DFT results

Q: What does MN12-L give for NbIr (P4/mmm) (-2% uniaxial strain along [001])?
A: The electronic DOS in a window of about ±0.2 eV centered on the Fermi energy is 0.756 states/eV per atom and the mean Fermi velocity ⟨v_F⟩ is 6.504 10⁵ m/s.

Task: estimate the mBEEF result for LaNiGa3 (I4mm, #107) (+0.75% uniaxial strain along [001]).
Answer: electronic DOS in a window of about ±0.2 eV centered on the Fermi energy 0.481 states/eV per atom

Task: estimate the DFT (PBEsol) result for Y2ZnAl (P4/mmm).
Answer: electronic DOS in a window of about ±0.2 eV centered on the Fermi energy 0.605 states/eV per atom, mean Fermi velocity ⟨v_F⟩ 3.360 10⁵ m/s, G_Hill 41.09 GPa, polycrystalline Young's modulus (Hill) 102.5 GPa, elastic constant C11 97.04 GPa and elastic constant C12 49.19 GPa

Q: What does DFT (PBEsol) give for FeNi3Ag (Cmcm, #63)?
A: The electronic DOS in a window of about ±0.2 eV centered on the Fermi energy is 0.844 states/eV per atom, the spin polarisation of the electronic states near the Fermi level is -63.41 %, the G_Hill is 75.44 GPa, the polycrystalline Young's modulus (Hill) is 200.2 GPa, the highest spin moment of any atom is 2.954 μB and the Poisson's ratio (Hill) is 0.327.

Q: What does DFT-LDA give for Co4Ga3Pb (R-3m)?
A: The electronic DOS in a window of about ±0.2 eV centered on the Fermi energy is 0.688 states/eV per atom.

Q: What does DFT (r2SCAN) give for V2Ru3 (I4/mmm, #139)?
A: The electronic DOS in a window of about ±0.2 eV centered on the Fermi energy is 0.776 states/eV per atom.

Q: What does LAK give for MgPd5Sn (P4/mmm, #123)?
A: The electronic DOS in a window of about ±0.2 eV centered on the Fermi energy is 0.494 states/eV per atom.

Task: estimate the MS2 result for FeB4 (Pnnm, #58) (+3% uniaxial strain along [010]).
Answer: electronic DOS in a window of about ±0.2 eV centered on the Fermi energy 0.283 states/eV per atom

Task: estimate the DFT (r2SCAN) result for Hf3PdCoPtAl3 (P-6, #174).
Answer: electronic DOS in a window of about ±0.2 eV centered on the Fermi energy 0.412 states/eV per atom

Q: What does LAK give for NiAgCuAl (Pmmm) (+3% biaxial strain in the (001) plane, other dimensions held)?
A: The electronic DOS in a window of about ±0.2 eV centered on the Fermi energy is 0.438 states/eV per atom and the mean Fermi velocity ⟨v_F⟩ is 5.855 10⁵ m/s.

Task: estimate the rev-vdW-DF2 result for TiTaS2Te2 (P3m1, #156).
Answer: electronic DOS in a window of about ±0.2 eV centered on the Fermi energy 0.620 states/eV per atom

Task: estimate the r2SCAN+SOC result for Sc3Au2Zn2Sn2 (Cm, #8).
Answer: electronic DOS in a window of about ±0.2 eV centered on the Fermi energy 0.501 states/eV per atom